DFT results

Compound  Space group  Method  Remark  ΔH_mix from the Fm-3m end members Au and Ag [meV per atom]
L12 Ag3Au  -  EAM (force field)  -  10.36
AgAu  #123  PW91  doubtful: it includes the strain energy of another functional's geometry  -62.16